Benchmark for LiMgN (F-43m)

Lattice constant a. Calculations give 4.955 Å with r2SCAN meta-GGA, 5.009 Å with DFT (PBE), 4.949 Å with HSE06 hybrid DFT and 4.965 Å with DFT (PBEsol). In the lab it is 4.995 Å (MgAgAs type).